{"formula": "Ta2Nb3N5", "sg": "P-6m2", "case": "-2.25% biaxial strain in the (0001) plane, other dimensions held", "xc": "DFT-r2SCAN", "remark": "doubtful", "electronic DOS in a window of about ±0.2 eV centered on the Fermi energy [states/eV per atom]": 0.042}